NbSe2 (P63/mmc), sheet, N = 3 layers; optB88-vdW; DOS near EF (about ±0.2 eV): 0.930 states/eV per atom
WGe2 (I4/mmm), (001) surface, 8.2 Å film; GGA-PBE; DOS near EF (about ±0.2 eV): 0.678 states/eV per atom
WMoSi4 (C2/m), (100) surface, 15.6 Å film; LDA; DOS near EF (about ±0.2 eV): 0.311 states/eV per atom
(010) CoNiGeSi surface (Pmn21), 16.0-Å-thick slab; GGA-PBE; DOS near EF (about ±0.2 eV): 0.675 states/eV per atom
NbMoS2Se2 (Pm); r²SCAN; DOS near EF (about ±0.2 eV): 0.401 states/eV per atom
Co3Cu (Pm-3m); GGA-PBEsol; DOS near EF (about ±0.2 eV): 1.134 states/eV per atom; Fermi velocity averaged over the Fermi surface: 2.843 10⁵ m/s; spin polarization near the Fermi level: -74.08 %; maximum local spin moment: 1.730 Bohr magnetons
(100) TaMo surface (Cmmm), 6.5-Å-thick slab; GGA-PBE; DOS near EF (about ±0.2 eV): 1.774 states/eV per atom
TaSn3Se8 (C2/m), sheet, N = 2 layers; optB86b-vdW (remark: doubtful); DOS near EF (about ±0.2 eV): 0.243 states/eV per atom
(111) L12-ordered Au3Cu surface, 9.2-Å-thick slab; GGA-PBE; DOS near EF (about ±0.2 eV): 0.222 states/eV per atom
TaNb3N4 (Imm2); GGA-PBEsol; DOS near EF (about ±0.2 eV): 0.198 states/eV per atom
(001) CoNi3Si4 surface (P21/m), 7.7-Å-thick slab; GGA-PBE; DOS near EF (about ±0.2 eV): 0.454 states/eV per atom
(100) NiCu5 surface (C2/m), 6.1-Å-thick slab; GGA-PBEsol; DOS near EF (about ±0.2 eV): 0.458 states/eV per atom
(11-20) AuAg surface (R-3m), 7.3-Å-thick slab; PBE+rVV10L (remark: doubtful); DOS near EF (about ±0.2 eV): 0.366 states/eV per atom
WP (P-6m2); GGA-PBE; DOS near EF (about ±0.2 eV): 0.376 states/eV per atom; Fermi velocity averaged over the Fermi surface: 6.909 10⁵ m/s
(11-20) TiAlN2 surface (P3m1), 7.9-Å-thick slab; GGA-PBEsol; DOS near EF (about ±0.2 eV): 0.414 states/eV per atom
rock-salt YSb (Fm-3m), (001) surface, 12.2 Å film; GGA-PBE; DOS near EF (about ±0.2 eV): 0.129 states/eV per atom
TaNb, (010) film, thickness ≈ 14 Å, indexed as {110} in the underlying cubic cell, Ti substituted for the outermost Nb; PW91; DOS near EF (about ±0.2 eV): 1.520 states/eV per atom
(11-20) NiAuSn2 surface (P-3m1), 10.4-Å-thick slab; GGA-PBE; DOS near EF (about ±0.2 eV): 0.606 states/eV per atom
(110) Ta surface (Im-3m), 11.7-Å-thick slab; LDA; DOS near EF (about ±0.2 eV): 1.379 states/eV per atom
(001) rock salt HoBi surface, 6.3-Å-thick slab; r²SCAN (remark: doubtful: the cells may be in different spin or electronic states, so their differences needn't come from the stated change); DOS near EF (about ±0.2 eV): 2.631 states/eV per atom; spin polarization near the Fermi level: -84.03 %; maximum local spin moment: 3.575 Bohr magnetons
(100) Ge5C surface (Imm2), 5.7-Å-thick slab; RPBE; DOS near EF (about ±0.2 eV): 0.402 states/eV per atom
(010) Ta2VC3 surface (Immm), 8.7-Å-thick slab; GGA-PBE (remark: doubtful); DOS near EF (about ±0.2 eV): 0.383 states/eV per atom
ReWS4 (Pm); LDA (VWN); DOS near EF (about ±0.2 eV): 0.441 states/eV per atom
(010) Zr2GaSb surface (Amm2), 5.8-Å-thick slab; GGA-PBEsol; DOS near EF (about ±0.2 eV): 0.963 states/eV per atom
(100) TiNbO4 surface (Cmmm), 10.0-Å-thick slab; GGA-PBE; DOS near EF (about ±0.2 eV): 0.451 states/eV per atom
NbNi3 (Pmmn); r²SCAN; DOS near EF (about ±0.2 eV): 0.617 states/eV per atom
(100) InGa4 surface (P4/nbm), 8.6-Å-thick slab; GGA-PBE; DOS near EF (about ±0.2 eV): 0.349 states/eV per atom
(110) YPdGe surface (F-43m), 4.5-Å-thick slab; GGA-PBEsol; DOS near EF (about ±0.2 eV): 0.888 states/eV per atom
AuGa (Pnma); GGA-PBE; DOS near EF (about ±0.2 eV): 0.265 states/eV per atom
(11-20) AuPdSn2 surface (P-3m1), 6.3-Å-thick slab; GGA-PBE; DOS near EF (about ±0.2 eV): 0.455 states/eV per atom
(110) LuReNiAl surface (F-43m), 4.4-Å-thick slab; GGA-PBEsol; DOS near EF (about ±0.2 eV): 0.948 states/eV per atom
La2C2IBr (Cm), sheet, 1L nanosheet; PBE+D3(BJ); DOS near EF (about ±0.2 eV): 0.334 states/eV per atom